{"compound": "tetragonal Sr-La compound SrLa", "space_group": "P4/nmm", "system": "keeping the CaLa lattice", "method": "WC", "N(E) within ~0.2 eV of EF [states/eV per atom]": 1.170}
{"compound": "trigonal Al₂Hf₄CF", "space_group": "P3̄m1", "system": "keeping the Hf₄Al₂CN lattice", "method": "MS-PBEl", "N(E) within ~0.2 eV of EF [states/eV per atom]": 0.354}
{"compound": "hexagonal V-Ir-Mn compound VIrMn", "space_group": "P6₃/mmc", "method": "PBEsol", "N(E) within ~0.2 eV of EF [states/eV per atom]": 1.037, "GH [GPa]": 139.5, "Young's modulus (Voigt–Reuss–Hill average) [GPa]": 362.4, "stiffness matrix element C11 [GPa]": 493.6, "stiffness matrix element C12 [GPa]": 256.1, "stiffness matrix element C13 [GPa]": 146.3}
{"compound": "orthorhombic lanthanum copper silicide (La₂CuSi)", "space_group": "Pmm2", "method": "HSE06", "N(E) within ~0.2 eV of EF [states/eV per atom]": 0.578, "⟨vF⟩ [10⁵ m/s]": 3.364}
{"compound": "Al4N3P", "space_group": "P3m1", "system": "at 3 GPa", "method": "OFR2", "N(E) within ~0.2 eV of EF [states/eV per atom]": 0.046}
{"compound": "Sc5Co4Ni", "space_group": "P4/mmm", "system": "+2.4% uniaxial strain along [100]", "method": "rMS-RPBEl", "N(E) within ~0.2 eV of EF [states/eV per atom]": 0.440, "degree of spin polarisation around EF [%]": 26.70, "largest single-site spin moment (m_max) [μB]": 1.027}
{"compound": "tetragonal MoGeSi", "space_group": "I4mm", "method": "LDA", "N(E) within ~0.2 eV of EF [states/eV per atom]": 0.126, "GH [GPa]": 166.2, "Young's modulus (Voigt–Reuss–Hill average) [GPa]": 393.0, "stiffness matrix element C11 [GPa]": 378.3, "stiffness matrix element C12 [GPa]": 129.5, "stiffness matrix element C13 [GPa]": 100.2}
{"compound": "Mo3P", "space_group": "Pm-3n", "system": "on the lattice of V3P", "method": "r²SCAN", "N(E) within ~0.2 eV of EF [states/eV per atom]": 0.445}